1. Ruddlesden-Popper SnBa2O4: an optimally tuned hybrid (PBE-based, with a spin-orbit correction) offset of the lowest direct gap above the band gap, calculated with the optimally tuned hybrid 0.31 eV
2. BeCd4Te5 [I-4]: an optimally tuned hybrid (PBE-based, with a spin-orbit correction) offset of the lowest direct gap above the band gap, calculated with the optimally tuned hybrid 0.00 eV
3. stannite InZn2CuS4: an optimally tuned hybrid (PBE-based, with a spin-orbit correction) offset of the lowest direct gap above the band gap, calculated with the optimally tuned hybrid 0.00 eV
4. BaLa2ZnO5 [I4/mcm]: an optimally tuned hybrid (PBE-based, with a spin-orbit correction) offset of the lowest direct gap above the band gap, calculated with the optimally tuned hybrid 0.33 eV
5. Sr2CdAs2 [Cmc21]: an optimally tuned hybrid (PBE-based, with a spin-orbit correction) offset of the lowest direct gap above the band gap, calculated with the optimally tuned hybrid 0.00 eV
6. chalcopyrite LiGaTe2 [I-42d]: an optimally tuned hybrid (PBE-based, with a spin-orbit correction) offset of the lowest direct gap above the band gap, calculated with the optimally tuned hybrid 0.42 eV
7. SnBrCl [Pnma]: an optimally tuned hybrid (PBE-based, with a spin-orbit correction) offset of the lowest direct gap above the band gap, calculated with the optimally tuned hybrid 0.00 eV
8. double perovskite TaInBa2O6: an optimally tuned hybrid (PBE-based, with a spin-orbit correction) offset of the lowest direct gap above the band gap, calculated with the optimally tuned hybrid 0.00 eV
9. Y2Ti3O9 [Pnma]: an optimally tuned hybrid (PBE-based, with a spin-orbit correction) offset of the lowest direct gap above the band gap, calculated with the optimally tuned hybrid 0.03 eV
10. Nb4Li2O11 [C2/c]: an optimally tuned hybrid (PBE-based, with a spin-orbit correction) offset of the lowest direct gap above the band gap, calculated with the optimally tuned hybrid 0.25 eV
11. Lu2CaO4 [Pnma]: an optimally tuned hybrid (PBE-based, with a spin-orbit correction) offset of the lowest direct gap above the band gap, calculated with the optimally tuned hybrid 0.00 eV
12. CaAl2O4 [P21]: an optimally tuned hybrid (PBE-based) offset of the lowest direct gap above the band gap, calculated with the optimally tuned hybrid 0.11 eV, SR exact-exchange weight from optimal tuning 35.9 %, second central moment of the Wannier function used in the tuning procedure 0.93 Å²
13. Ti2Ca3O7 [Cmc21]: an optimally tuned hybrid (PBE-based) offset of the lowest direct gap above the band gap, calculated with the optimally tuned hybrid 0.04 eV, SR exact-exchange weight from optimal tuning 25.6 %, second central moment of the Wannier function used in the tuning procedure 1.18 Å²
14. BeAg2SiSe4 [I-4]: an optimally tuned hybrid (PBE-based, with a spin-orbit correction) offset of the lowest direct gap above the band gap, calculated with the optimally tuned hybrid 0.01 eV
15. Mg3BN3 [P63/mmc]: an optimally tuned hybrid (PBE-based) offset of the lowest direct gap above the band gap, calculated with the optimally tuned hybrid 0.00 eV, SR exact-exchange weight from optimal tuning 28.1 %, second central moment of the Wannier function used in the tuning procedure 1.44 Å²
16. Ag2SiO3 [P212121]: an optimally tuned hybrid (PBE-based, with a spin-orbit correction) offset of the lowest direct gap above the band gap, calculated with the optimally tuned hybrid 0.00 eV
17. Sc2O3 [R-3c]: an optimally tuned hybrid (PBE-based) offset of the lowest direct gap above the band gap, calculated with the optimally tuned hybrid 0.16 eV, SR exact-exchange weight from optimal tuning 26.7 %, second central moment of the Wannier function used in the tuning procedure 1.10 Å²
18. Cu2ZnSiS4 [Pc]: an optimally tuned hybrid (PBE-based, with a spin-orbit correction) offset of the lowest direct gap above the band gap, calculated with the optimally tuned hybrid 0.00 eV
19. Zn3In2Se6 [R3]: an optimally tuned hybrid (PBE-based, with a spin-orbit correction) offset of the lowest direct gap above the band gap, calculated with the optimally tuned hybrid 0.00 eV
20. GaZn2CuS4 [I-42m]: an optimally tuned hybrid (PBE-based, with a spin-orbit correction) offset of the lowest direct gap above the band gap, calculated with the optimally tuned hybrid 0.00 eV